First-principles data

Within r2SCAN, Ca3Zn9In2Ga (Fmm2) (remark: doubtful: the cell and its end members may not have kept one structure) is found to have an energy of mixing from CaZn3Ga and CaZn3In in the I4mm structure of -0.177 meV/atom.